DFT results

According to r2SCAN meta-GGA, Os4Sr7O19 in C2/m has a volume per atom of 13.0 Å3/atom.
At the r²SCAN+rVV10 level, LiLa(CO3)2 in C2/c shows a volume per atom of 11.2 Å3/atom.
According to r2SCAN meta-GGA, Sm3WO9B in P63 has a volume per atom of 12.5 Å3/atom.
According to r2SCAN meta-GGA, Sm2RuGa3 in P63/mmc has a volume per atom of 19.2 Å3/atom.
According to r²SCAN+rVV10, Mn2B3 in Cmcm has a volume per atom of 7.9 Å3/atom.
At the r²SCAN+rVV10 level, Mg4CdSe5 in Cmc21 shows a volume per atom of 26.5 Å3/atom.
According to r2SCAN meta-GGA, Zr3GaN in Cmcm has a volume per atom of 17.2 Å3/atom.
At the r2SCAN meta-GGA level, GaCd2CuTe4 in I-42m shows a volume per atom of 31.1 Å3/atom.
According to r²SCAN+rVV10, Mg5Rh3 in P4/mmm has a volume per atom of 16.1 Å3/atom.
According to r2SCAN meta-GGA, Ti4YN6 in C2/m has a volume per atom of 11.1 Å3/atom.
According to r2SCAN meta-GGA, La3InO6 in R-3 has a volume per atom of 16.9 Å3/atom.
At the r²SCANh level, Y7GaTa24N48 in Cm shows a volume per atom of 11.3 Å3/atom.